According to r2SCAN molecular dynamics, the recoil ejection of HfCl from the surface of amorphous HfO₂ slab, bare before O was replaced by 2 Cl at 2.5 per nm² (E_kick = 19.79 eV away from the surface along its normal, on HfCl as a whole incl. bridging ligands, single run, 3 Hf-O, 3 Hf-Cl and 1 Cl-Hf anchoring bonds, Hf 3.63 Å below the topmost atom, 1.19 nm² cell, 0 K, fragment tracked as kicked atoms with attached ligands, dissociated ones removed) (remark: may be off, as the trajectory didn't conserve energy well; a learned potential made the glass) has a force opposing the fragment's departure at 410.27 fs of -3.59 eV/Å, a force opposing the fragment's departure at 452.27 fs of 2.54 eV/Å and a force opposing the fragment's departure at 506.12 fs of 0.76 eV/Å.
At the r2SCAN molecular dynamics level, the recoil ejection of GeH from the surface of Si₀.₅Ge₀.₅(100) surface whose Si–Ge dimers bear OH at Si and H at Ge, zigzagging across the row (kick along the outward normal to the group GeH as a whole, which has 2 Ge-Ge and 1 Ge-Si bonds to the surface and whose Ge lies 2.09 Å below the highest atom, 1.22 nm² cell at 0 K, one trajectory after a recoil of 8.068 eV, the departing fragment being the kicked atoms with any ligands that hung on them, less any that have broken away) shows a force opposing the fragment's departure at 11.8 fs of 3.10 eV/Å, a force opposing the fragment's departure at 23.8 fs of 4.07 eV/Å, a force opposing the fragment's departure at 38.8 fs of 3.46 eV/Å, a force opposing the fragment's departure at 57.61 fs of 1.88 eV/Å, a force opposing the fragment's departure at 81.94 fs of 1.12 eV/Å and a force opposing the fragment's departure at 108.11 fs of 0.94 eV/Å.